First-principles data

r2SCAN run on CaAu3Ga intermetallic (space group Pa-3), single aluminum impurity atom (remark: it replaces Ga) finished: ΔH_soln (at solute saturation) = 0.03 eV, volume change of the host lattice = -1.4 Å³ per solute atom
HSE06 run on Ga2CrMoO6 (space group C2/c), (001) surface, ending in 3 O over Ga, from the bulk band edges finished: ionisation energy = 5.60 eV
HSE06 run on scheelite-type CrSrO4, arsenic atom occupying a chromium lattice site finished: (0/−) defect level above the top of the valence band = 1.06 eV, (0/−) defect level below the bottom of the conduction band = 2.79 eV
r2SCAN+rVV10 with HSE06 band edges run on InSbS3 (space group Pnma), antimony-on-indium antisite defect (remark: further charges may be stable) finished: unpaired-spin count for q = +2 = 0.00, unpaired-spin count for q = +1 = 1, unpaired-spin count for q = 0 = 0.00
r2SCAN with HSE06 band edges run on LiInMo3O8 (space group P3m1), O vacancy, site 3d at 0.16 0.84 0.78, in the growth that favours it most finished: formation energy at the VBM for charge state +2 = -0.01 eV, formation energy at the VBM for charge state +1 = 0.99 eV, formation energy at the VBM for charge state 0 = 2.06 eV, formation energy at the VBM for charge state -1 = 4.18 eV, formation energy at the VBM for charge state -2 = 6.90 eV
HSE06 run on Ca3Cu2Zn2As4 (calcium copper zinc arsenide) (space group P-3m1), lithium atom occupying a zinc lattice site finished: (0/−) defect level above the top of the valence band = 0.00 eV, (0/−) defect level below the bottom of the conduction band = 0.67 eV
r2SCAN run on YCuO3 (space group Pbcm), (100) surface, ending in YO2 over O, from the bulk band edges finished: ionisation energy = 5.77 eV
HSE06 run on tetragonal TiSrO3, magnesium atom occupying a titanium lattice site (remark: sensitive to the host's soft mode; the perfect host can distort, which the reference lacks; the host may rearrange around Mg_Ti(0)) finished: metastable (0/−) defect level above the top of the valence band = 1.05 eV, metastable (0/−) defect level below the bottom of the conduction band = 2.34 eV